First-principles data

TaVC (space group P3m1, No. 156), (11-20) facet, 6.0 Å film
functional: DFT (r2SCAN)
density of states within about 0.2 eV of the Fermi level: 0.892 states/eV per atom

Y3Al2 (space group P42/mnm), (100) surface, 4.1 Å film
functional: DFT (r2SCAN)
remark: doubtful: it includes the strain energy of another functional's geometry
surface energy: 1.32 J/m2